Relaxed structures from a DFT study of atomic H adsorbed on Al/Ir-terminated IrAl(110) precovered with 9.8 F per nm²

They can include metastable forms and reference structures, such as a clean host or a free molecule. Learned potentials proposed many of the starting structures, and made any amorphous part.

A slab (Al32F10HIr32), relaxed in rev-vdW-DF2 with the first 32 atoms held:
75
Lattice="10.4141 0 0 -3.4714 9.8185 0 0 0 22.5" pbc="T T F"
Ir 0.868 1.227 6
Al 3.471 1.227 6
Ir 6.075 1.227 6
Al 8.678 1.227 6
Al 0 3.682 6
Ir 2.603 3.682 6
Al 5.207 3.682 6
Ir 7.81 3.682 6
Ir -0.868 6.136 6
Al 1.736 6.136 6
Ir 4.339 6.136 6
Al 6.943 6.136 6
Al -1.736 8.591 6
Ir 0.868 8.591 6
Al 3.471 8.591 6
Ir 6.075 8.591 6
Al 0 0 8.126
Ir 2.603 0 8.126
Al 5.207 0 8.126
Ir 7.81 0 8.126
Ir -0.868 2.455 8.126
Al 1.736 2.455 8.126
Ir 4.339 2.455 8.126
Al 6.943 2.455 8.126
Al -1.736 4.909 8.126
Ir 0.868 4.909 8.126
Al 3.471 4.909 8.126
Ir 6.075 4.909 8.126
Ir -2.603 7.364 8.126
Al 0 7.364 8.126
Ir 2.603 7.364 8.126
Al 5.207 7.364 8.126
Ir 0.868 1.229 10.234
Al 3.479 1.231 10.204
Ir 6.09 1.186 10.217
Al 0.006 3.697 10.234
Ir 2.614 3.661 10.212
Al 5.204 3.681 10.232
Ir 7.827 3.679 10.157
Ir -0.855 6.146 10.221
Al 1.739 6.137 10.2
Ir 4.366 6.13 10.215
Al 6.924 6.152 10.187
Ir 6.065 8.635 10.229
Al 8.697 1.252 10.252
Al -1.744 8.555 10.273
Ir 0.867 8.577 10.256
Al 3.482 8.579 10.273
Ir 7.81 0.03 12.212
Ir 4.463 2.337 12.184
Ir 9.443 2.651 12.209
Ir 1.077 4.826 12.152
Ir 6.246 4.835 12.152
Ir 7.853 7.114 12.203
Ir 2.823 7.196 12.203
Ir 2.656 0.047 12.264
Al 6.965 2.464 12.425
Al -3.299 9.646 12.427
Al -0.072 7.383 12.649
Al 3.602 4.769 12.739
Al 1.671 9.648 12.783
Al 1.75 2.377 12.854
Al -1.649 4.907 13.258
F 5.969 9.548 13.748
F 1.291 8.058 13.816
H 2.497 0.228 13.872
F 3.027 3.146 13.938
F -0.138 5.921 13.891
F 6.287 7.041 13.902
F 6.276 0.475 13.976
F 0.408 2.127 13.977
Al 4.555 7.138 14.047
F 4.324 5.344 14.351
F 8.103 4.563 14.765
F 4.056 7.939 15.405

A slab (Al32F10HIr32), relaxed in rev-vdW-DF2 with the first 32 atoms held:
75
Lattice="10.4141 0 0 -3.4714 9.8185 0 0 0 22.5" pbc="T T F"
Ir 0.868 1.227 6
Al 3.471 1.227 6
Ir 6.075 1.227 6
Al 8.678 1.227 6
Al 0 3.682 6
Ir 2.603 3.682 6
Al 5.207 3.682 6
Ir 7.81 3.682 6
Ir -0.868 6.136 6
Al 1.736 6.136 6
Ir 4.339 6.136 6
Al 6.943 6.136 6
Al -1.736 8.591 6
Ir 0.868 8.591 6
Al 3.471 8.591 6
Ir 6.075 8.591 6
Al 0 0 8.126
Ir 2.603 0 8.126
Al 5.207 0 8.126
Ir 7.81 0 8.126
Ir -0.868 2.455 8.126
Al 1.736 2.455 8.126
Ir 4.339 2.455 8.126
Al 6.943 2.455 8.126
Al -1.736 4.909 8.126
Ir 0.868 4.909 8.126
Al 3.471 4.909 8.126
Ir 6.075 4.909 8.126
Ir -2.603 7.364 8.126
Al 0 7.364 8.126
Ir 2.603 7.364 8.126
Al 5.207 7.364 8.126
Ir 0.845 1.229 10.215
Al 8.653 1.242 10.24
Ir 6.023 1.256 10.207
Ir 2.575 3.707 10.195
Al 5.183 3.689 10.194
Ir 7.812 3.686 10.211
Ir -0.847 6.131 10.233
Al 6.946 6.127 10.226
Ir 4.362 6.15 10.224
Al -1.741 8.588 10.242
Ir 0.837 8.599 10.213
Al 3.471 8.587 10.19
Ir 6.079 8.611 10.224
Al 3.442 1.233 10.261
Al -0.017 3.679 10.264
Al 1.777 6.134 10.274
Ir 5.992 4.872 12.136
Ir 2.436 0.057 12.23
Ir 7.661 0.087 12.16
Ir 4.271 2.594 12.168
Ir 7.676 7.405 12.178
Ir 2.469 7.552 12.188
Ir 9.364 2.474 12.252
Ir 0.868 4.938 12.338
Al 1.65 2.507 12.39
Al 5.13 0.166 12.495
Al 8.683 4.853 12.577
Al -0.03 7.338 12.613
Al 5.14 7.316 12.572
Al 6.847 9.73 12.831
F 5.471 8.761 13.828
F 5.513 1.363 13.946
Al 7.278 2.076 13.862
H 0.441 5.058 13.893
F -1.909 6.051 13.888
F 4.055 6.476 13.873
F -0.011 1.231 14.003
F 3.703 3.801 14.037
F 6.734 3.762 13.954
F -0.228 8.43 13.981
Al 2.662 5.206 14.063
F 7.852 1.622 15.351
F 2.211 5.596 15.611

A slab (Al32F10HIr32), relaxed in rev-vdW-DF2 with the first 32 atoms held:
75
Lattice="10.4141 0 0 -3.4714 9.8185 0 0 0 22.5" pbc="T T F"
Ir 0.868 1.227 6
Al 3.471 1.227 6
Ir 6.075 1.227 6
Al 8.678 1.227 6
Al 0 3.682 6
Ir 2.603 3.682 6
Al 5.207 3.682 6
Ir 7.81 3.682 6
Ir -0.868 6.136 6
Al 1.736 6.136 6
Ir 4.339 6.136 6
Al 6.943 6.136 6
Al -1.736 8.591 6
Ir 0.868 8.591 6
Al 3.471 8.591 6
Ir 6.075 8.591 6
Al 0 0 8.126
Ir 2.603 0 8.126
Al 5.207 0 8.126
Ir 7.81 0 8.126
Ir -0.868 2.455 8.126
Al 1.736 2.455 8.126
Ir 4.339 2.455 8.126
Al 6.943 2.455 8.126
Al -1.736 4.909 8.126
Ir 0.868 4.909 8.126
Al 3.471 4.909 8.126
Ir 6.075 4.909 8.126
Ir -2.603 7.364 8.126
Al 0 7.364 8.126
Ir 2.603 7.364 8.126
Al 5.207 7.364 8.126
Ir -0.884 6.158 10.149
Ir 0.832 1.238 10.229
Al 3.487 1.243 10.184
Ir 6.085 1.187 10.225
Al 8.663 1.243 10.243
Al -0.032 3.689 10.22
Ir 2.558 3.708 10.242
Ir 7.768 3.686 10.209
Al 1.737 6.135 10.211
Ir 4.373 6.119 10.249
Al -1.727 8.597 10.211
Ir 0.891 8.596 10.224
Ir 6.089 8.588 10.233
Al 5.215 3.635 10.254
Al 6.962 6.125 10.261
Al 3.479 8.581 10.253
Ir 2.506 0.155 12.117
Ir 4.134 2.536 12.178
Ir 9.334 2.613 12.207
Ir 6.007 4.899 12.198
Ir 0.596 5.07 12.16
Ir -2.407 7.306 12.182
Ir 2.492 7.366 12.189
Ir 7.842 0.039 12.304
Al 5.165 7.472 12.459
Al 0.024 7.546 12.61
Al 5.295 0.033 12.65
Al 1.529 2.468 12.655
Al 3.237 4.8 12.719
Al 10.382 0.074 12.816
Al 8.556 4.878 13.119
F 0.487 9.014 13.825
F 5.442 1.436 13.946
F 0.387 1.555 13.923
Al 7.285 1.908 13.924
F 6.842 3.666 13.887
F 1.896 3.786 13.868
F 5.524 6.523 13.866
H 4.701 9.482 13.851
F 3.114 6.038 13.954
F 7.178 8.593 13.967
F -1.549 5.261 14.724
F 7.819 1.695 15.479

A slab (Al32F10HIr32), relaxed in rev-vdW-DF2 with the first 32 atoms held:
75
Lattice="10.4141 0 0 -3.4714 9.8185 0 0 0 22.5" pbc="T T F"
Ir 0.868 1.227 6
Al 3.471 1.227 6
Ir 6.075 1.227 6
Al 8.678 1.227 6
Al 0 3.682 6
Ir 2.603 3.682 6
Al 5.207 3.682 6
Ir 7.81 3.682 6
Ir -0.868 6.136 6
Al 1.736 6.136 6
Ir 4.339 6.136 6
Al 6.943 6.136 6
Al -1.736 8.591 6
Ir 0.868 8.591 6
Al 3.471 8.591 6
Ir 6.075 8.591 6
Al 0 0 8.126
Ir 2.603 0 8.126
Al 5.207 0 8.126
Ir 7.81 0 8.126
Ir -0.868 2.455 8.126
Al 1.736 2.455 8.126
Ir 4.339 2.455 8.126
Al 6.943 2.455 8.126
Al -1.736 4.909 8.126
Ir 0.868 4.909 8.126
Al 3.471 4.909 8.126
Ir 6.075 4.909 8.126
Ir -2.603 7.364 8.126
Al 0 7.364 8.126
Ir 2.603 7.364 8.126
Al 5.207 7.364 8.126
Ir 0.868 1.21 10.168
Al 8.651 1.217 10.248
Ir 6.037 1.25 10.219
Al -0.006 3.661 10.22
Ir 2.594 3.703 10.199
Al 5.2 3.702 10.194
Ir 7.807 3.684 10.211
Ir -0.854 6.13 10.222
Ir 4.349 6.155 10.225
Al 6.962 6.162 10.242
Al -1.748 8.601 10.244
Ir 0.828 8.604 10.23
Al 3.462 8.589 10.213
Ir 6.065 8.595 10.212
Al 3.472 1.254 10.261
Al 1.767 6.123 10.281
Ir 6.016 4.945 12.131
Ir 2.454 0.136 12.196
Ir 7.651 0.068 12.208
Ir 9.567 2.328 12.207
Ir 4.359 2.627 12.179
Ir 2.439 7.506 12.203
Ir 7.706 7.496 12.209
Ir 0.788 4.892 12.325
Al 1.725 2.551 12.392
Al 8.648 4.789 12.462
Al 5.152 0.138 12.611
Al -0.043 7.333 12.597
Al 5.165 7.352 12.593
Al 6.843 9.745 13.168
F 4.003 6.46 13.839
F 5.798 2.1 13.877
Al 7.578 2.225 13.852
F 7.609 4.134 13.913
H 0.304 4.94 13.871
F -1.17 7.181 13.948
F 5.363 8.711 13.916
F 0.577 9.61 13.945
F 3.612 3.805 14.003
Al 2.586 5.226 14.041
F 0.561 0.45 14.623
F 8.094 1.77 15.36
F 2.128 5.627 15.582

A slab (Al32F10Ir32), relaxed in rev-vdW-DF2 with the first 32 atoms held:
74
Lattice="10.4141 0 0 -3.4714 9.8185 0 0 0 22.5" pbc="T T F"
Ir 0.868 1.227 6
Al 3.471 1.227 6
Ir 6.075 1.227 6
Al 8.678 1.227 6
Al 0 3.682 6
Ir 2.603 3.682 6
Al 5.207 3.682 6
Ir 7.81 3.682 6
Ir -0.868 6.136 6
Al 1.736 6.136 6
Ir 4.339 6.136 6
Al 6.943 6.136 6
Al -1.736 8.591 6
Ir 0.868 8.591 6
Al 3.471 8.591 6
Ir 6.075 8.591 6
Al 0 0 8.126
Ir 2.603 0 8.126
Al 5.207 0 8.126
Ir 7.81 0 8.126
Ir -0.868 2.455 8.126
Al 1.736 2.455 8.126
Ir 4.339 2.455 8.126
Al 6.943 2.455 8.126
Al -1.736 4.909 8.126
Ir 0.868 4.909 8.126
Al 3.471 4.909 8.126
Ir 6.075 4.909 8.126
Ir -2.603 7.364 8.126
Al 0 7.364 8.126
Ir 2.603 7.364 8.126
Al 5.207 7.364 8.126
Al 3.468 1.22 10.2
Ir 6.079 1.198 10.226
Ir 0.848 1.251 10.227
Al 8.688 1.252 10.243
Ir 2.618 3.661 10.189
Ir 7.819 3.678 10.164
Ir -0.833 6.14 10.221
Al 1.745 6.119 10.207
Ir 4.374 6.127 10.217
Al 6.936 6.157 10.181
Al -1.735 8.567 10.247
Ir 6.068 8.632 10.224
Al -0.001 3.696 10.254
Al 5.21 3.675 10.263
Ir 0.904 8.56 10.277
Al 3.499 8.583 10.255
Ir 7.813 0.029 12.201
Ir 2.562 0.063 12.172
Ir 4.374 2.335 12.214
Ir 9.417 2.616 12.224
Ir 1.107 4.775 12.177
Ir 6.28 4.886 12.168
Ir -2.527 7.145 12.189
Ir 2.802 7.234 12.188
Al 6.911 2.487 12.441
Al -3.366 9.656 12.446
Al 3.624 4.819 12.61
Al -0.041 7.354 12.574
Al 1.707 9.705 12.641
Al 1.697 2.402 12.998
Al -1.607 4.914 13.253
F 1.116 8.268 13.771
F 5.904 9.374 13.752
F 6.287 0.521 13.898
F -0.088 5.946 13.871
F 6.143 6.777 13.891
F 0.311 2.012 14.03
F 3.038 2.665 14.119
Al 4.434 7.016 14.111
F 4.068 5.239 14.363
F 8.206 4.563 14.781
F 3.985 7.859 15.459
